1. Zr4SnPN2 in P-6m2: SevenNet-0 (machine-learned potential) Hill-averaged shear modulus G_H 55.24 GPa, Young's modulus (Voigt–Reuss–Hill average) 147.8 GPa, single-crystal elastic constant C11 205.7 GPa, single-crystal elastic constant C12 105.0 GPa, single-crystal elastic constant C13 129.7 GPa, single-crystal elastic constant C33 237.1 GPa
2. Sr6InAl in I4/mmm: PET-OMat-S (machine-learned potential) Hill-averaged shear modulus G_H 8.67 GPa, Young's modulus (Voigt–Reuss–Hill average) 22.02 GPa, single-crystal elastic constant C11 29.35 GPa, single-crystal elastic constant C12 6.19 GPa, single-crystal elastic constant C13 13.13 GPa, single-crystal elastic constant C33 19.92 GPa